Calculated properties

Within r2SCAN+rVV10, amorphous C:H (42 at.% H, density 1.895 g/cm³) (remark: a learned potential made the glass) is found to have an elastic modulus of 140 GPa, a mean coordination number ⟨r⟩ of 3.38, a mean bond length of 1.469 Å, a formation energy per atom (E_form) of 0.151 eV per atom and a mean normal stress (positive in compression) of 8.8 GPa.
Within r2SCAN+rVV10, amorphous SiC3.524N0.238 (density 2.865 g/cm³) (remark: a learned potential made the glass) is found to have an elastic modulus of 336 GPa, a mean coordination number ⟨r⟩ of 3.58, a mean bond length of 1.672 Å, a formation energy per atom (E_form) of 0.457 eV per atom and a mean normal stress (positive in compression) of 4.3 GPa.
Within r2SCAN+rVV10, amorphous B0.705N0.295:H (22 at.% H, density 2.413 g/cm³) (remark: a learned potential made the glass) is found to have an elastic modulus of 327 GPa, a mean coordination number ⟨r⟩ of 4.57, a mean bond length of 1.655 Å, a formation energy per atom (E_form) of -0.341 eV per atom and a mean normal stress (positive in compression) of 9.3 GPa.
amorphous B-N (45 at.% N, balance B, density 3.463 g/cm³) was studied in r2SCAN+rVV10 (remark: a learned potential made the glass), where its elastic modulus equals 739 GPa, its mean coordination number ⟨r⟩ equals 4.07, its mean bond length equals 1.549 Å, its formation energy per atom (E_form) equals -0.707 eV per atom and its mean normal stress (positive in compression) equals 35 GPa.
Within r2SCAN+rVV10, amorphous C67Si27N6 at 2.169 g/cm³ (remark: a learned potential made the glass) is found to have an elastic modulus of 174 GPa, a mean coordination number ⟨r⟩ of 3.33, a mean bond length of 1.723 Å, a formation energy per atom (E_form) of 0.409 eV per atom and a mean normal stress (positive in compression) of -5.4 GPa.
amorphous Si0.561C0.439:H (34 at.% H, density 2.131 g/cm³) was studied in r2SCAN+rVV10 (remark: a learned potential made the glass), where its elastic modulus equals 119 GPa, its mean bond length equals 1.915 Å, its formation energy per atom (E_form) equals 0.0658 eV per atom and its mean normal stress (positive in compression) equals -2.0 GPa.
Within r2SCAN+rVV10, amorphous Si70N22C8 at 2.207 g/cm³ (remark: a learned potential made the glass) is found to have an elastic modulus of 119 GPa, a mean bond length of 2.100 Å, a formation energy per atom (E_form) of -0.110 eV per atom and a mean normal stress (positive in compression) of -5.5 GPa.
amorphous C-H-Si-O (13 at.% H, 13 at.% Si and 6 at.% O, balance C, density 2.503 g/cm³) was studied in r2SCAN+rVV10 (remark: a learned potential made the glass), where its elastic modulus equals 239 GPa, its mean coordination number ⟨r⟩ equals 3.37, its mean bond length equals 1.601 Å, its formation energy per atom (E_form) equals 0.146 eV per atom and its mean normal stress (positive in compression) equals 5.0 GPa.
amorphous SiB0.234C0.065 (density 2.479 g/cm³) was studied in r2SCAN+rVV10 (remark: a learned potential made the glass), where its elastic modulus equals 136 GPa, its mean coordination number ⟨r⟩ equals 4.11, its mean bond length equals 2.198 Å, its formation energy per atom (E_form) equals 0.331 eV per atom and its mean normal stress (positive in compression) equals 0.95 GPa.
Within r2SCAN+rVV10, amorphous Si0.738C0.263:H (20 at.% H, density 2.322 g/cm³) (remark: a learned potential made the glass) is found to have an elastic modulus of 126 GPa, a mean bond length of 2.115 Å, a formation energy per atom (E_form) of 0.194 eV per atom and a mean normal stress (positive in compression) of -0.11 GPa.
Within r2SCAN+rVV10, amorphous B0.421C0.579:H (5 at.% H, density 2.944 g/cm³) (remark: a learned potential made the glass) is found to have an elastic modulus of 541 GPa, a mean coordination number ⟨r⟩ of 4.45, a mean bond length of 1.619 Å, a formation energy per atom (E_form) of 0.467 eV per atom and a mean normal stress (positive in compression) of 21 GPa.
amorphous SiC0.149 (density 2.498 g/cm³) was studied in r2SCAN+rVV10 (remark: a learned potential made the glass), where its elastic modulus equals 139 GPa, its mean bond length equals 2.243 Å, its formation energy per atom (E_form) equals 0.256 eV per atom and its mean normal stress (positive in compression) equals 0.067 GPa.
amorphous Si0.855C0.145:H (24 at.% H, density 2.279 g/cm³) was studied in r2SCAN+rVV10 (remark: a learned potential made the glass), where its elastic modulus equals 110 GPa, its mean bond length equals 2.254 Å, its formation energy per atom (E_form) equals 0.194 eV per atom and its mean normal stress (positive in compression) equals 2.8 GPa.
amorphous C:H (50 at.% H, density 2.340 g/cm³) was studied in r2SCAN+rVV10 (remark: a learned potential made the glass), where its elastic modulus equals 330 GPa, its mean coordination number ⟨r⟩ equals 3.84, its mean bond length equals 1.492 Å, its formation energy per atom (E_form) equals 0.198 eV per atom and its mean normal stress (positive in compression) equals 36 GPa.
amorphous Si:H (37 at.% H, density 1.960 g/cm³) was studied in r2SCAN+rVV10 (remark: a learned potential made the glass), where its elastic modulus equals 64.7 GPa, its mean coordination number ⟨r⟩ equals 4.01, its mean bond length equals 2.341 Å, its formation energy per atom (E_form) equals 0.189 eV per atom and its mean normal stress (positive in compression) equals 1.8 GPa.
amorphous Si66C34 at 2.208 g/cm³ was studied in r2SCAN+rVV10 (remark: a learned potential made the glass), where its elastic modulus equals 130 GPa, its mean bond length equals 2.077 Å, its formation energy per atom (E_form) equals 0.332 eV per atom and its mean normal stress (positive in compression) equals -6.2 GPa.
Within r2SCAN+rVV10, amorphous N48Si47C5 at 2.878 g/cm³ (remark: a learned potential made the glass) is found to have an elastic modulus of 249 GPa, a mean bond length of 1.813 Å, a formation energy per atom (E_form) of -0.831 eV per atom and a mean normal stress (positive in compression) of -6.0 GPa.
Within r2SCAN+rVV10, amorphous Si0.169C0.74N0.091:H (23 at.% H, density 1.848 g/cm³) (remark: a learned potential made the glass) is found to have an elastic modulus of 108 GPa, a mean coordination number ⟨r⟩ of 3.25, a mean bond length of 1.602 Å, a formation energy per atom (E_form) of 0.148 eV per atom and a mean normal stress (positive in compression) of 0.51 GPa.
amorphous Si:H (23 at.% H, density 2.268 g/cm³) was studied in r2SCAN+rVV10 (remark: a learned potential made the glass), where its elastic modulus equals 96.5 GPa, its mean coordination number ⟨r⟩ equals 4.00, its mean bond length equals 2.328 Å, its formation energy per atom (E_form) equals 0.240 eV per atom and its mean normal stress (positive in compression) equals 4.0 GPa.
Within r2SCAN+rVV10, amorphous Si0.342C0.658:H (27 at.% H, density 2.115 g/cm³) (remark: a learned potential made the glass) is found to have an elastic modulus of 145 GPa, a mean bond length of 1.823 Å, a formation energy per atom (E_form) of 0.186 eV per atom and a mean normal stress (positive in compression) of -2.5 GPa.
amorphous SiC1.632 (density 2.216 g/cm³) was studied in r2SCAN+rVV10 (remark: a learned potential made the glass), where its elastic modulus equals 167 GPa, its mean bond length equals 1.833 Å, its formation energy per atom (E_form) equals 0.480 eV per atom and its mean normal stress (positive in compression) equals -5.1 GPa.
amorphous Si0.429C0.238N0.333:H (16 at.% H, density 2.019 g/cm³) was studied in r2SCAN+rVV10 (remark: a learned potential made the glass), where its elastic modulus equals 116 GPa, its mean bond length equals 1.809 Å, its formation energy per atom (E_form) equals -0.368 eV per atom and its mean normal stress (positive in compression) equals -3.2 GPa.
amorphous Si76N24 at 2.615 g/cm³ was studied in r2SCAN+rVV10 (remark: a learned potential made the glass), where its elastic modulus equals 153 GPa, its mean coordination number ⟨r⟩ equals 3.76, its mean bond length equals 2.114 Å, its formation energy per atom (E_form) equals -0.219 eV per atom and its mean normal stress (positive in compression) equals 2.1 GPa.
Within r2SCAN+rVV10, amorphous Si0.674N0.326:H (5 at.% H, density 2.608 g/cm³) (remark: a learned potential made the glass) is found to have an elastic modulus of 157 GPa, a mean coordination number ⟨r⟩ of 3.68, a mean bond length of 2.028 Å, a formation energy per atom (E_form) of -0.398 eV per atom and a mean normal stress (positive in compression) of 0.54 GPa.
amorphous Si57C25H9O9 at 2.462 g/cm³ was studied in r2SCAN+rVV10 (remark: a learned potential made the glass), where its elastic modulus equals 150 GPa, its mean bond length equals 2.023 Å, its formation energy per atom (E_form) equals -0.165 eV per atom and its mean normal stress (positive in compression) equals -2.7 GPa.
Within r2SCAN+rVV10, B46C15N10H29 glass (at.%, mass density 1.851 g cm⁻³) (remark: a learned potential made the glass) is found to have an elastic modulus of 143 GPa, a mean coordination number ⟨r⟩ of 4.31, a mean bond length of 1.656 Å, a formation energy per atom (E_form) of -0.120 eV per atom and a mean normal stress (positive in compression) of 2.0 GPa.
Within r2SCAN+rVV10, amorphous Si0.593C0.308N0.099:H (9 at.% H, density 2.366 g/cm³) (remark: a learned potential made the glass) is found to have an elastic modulus of 161 GPa, a mean bond length of 1.989 Å, a formation energy per atom (E_form) of 0.0239 eV per atom and a mean normal stress (positive in compression) of -5.5 GPa.
Within r2SCAN+rVV10, amorphous Si3N (density 2.422 g/cm³) (remark: a learned potential made the glass) is found to have an elastic modulus of 140 GPa, a mean coordination number ⟨r⟩ of 3.72, a mean bond length of 2.122 Å, a formation energy per atom (E_form) of -0.267 eV per atom and a mean normal stress (positive in compression) of -2.1 GPa.
amorphous SiB0.724 (density 1.981 g/cm³) was studied in r2SCAN+rVV10 (remark: a learned potential made the glass), where its elastic modulus equals 107 GPa, its mean coordination number ⟨r⟩ equals 4.58, its mean bond length equals 2.107 Å, its formation energy per atom (E_form) equals 0.377 eV per atom and its mean normal stress (positive in compression) equals -5.2 GPa.
Within r2SCAN+rVV10, amorphous Si0.193C0.747N0.06:H (17 at.% H, density 2.179 g/cm³) (remark: a learned potential made the glass) is found to have an elastic modulus of 167 GPa, a mean coordination number ⟨r⟩ of 3.37, a mean bond length of 1.641 Å, a formation energy per atom (E_form) of 0.245 eV per atom and a mean normal stress (positive in compression) of 0.18 GPa.
amorphous SiC3.545 (density 2.335 g/cm³) was studied in r2SCAN+rVV10 (remark: a learned potential made the glass), where its elastic modulus equals 218 GPa, its mean coordination number ⟨r⟩ equals 3.39, its mean bond length equals 1.687 Å, its formation energy per atom (E_form) equals 0.538 eV per atom and its mean normal stress (positive in compression) equals -3.6 GPa.
Within r2SCAN+rVV10, amorphous SiN1.222 (density 2.624 g/cm³) (remark: a learned potential made the glass) is found to have an elastic modulus of 209 GPa, a mean coordination number ⟨r⟩ of 3.42, a mean bond length of 1.793 Å, a formation energy per atom (E_form) of -0.965 eV per atom and a mean normal stress (positive in compression) of -9.8 GPa.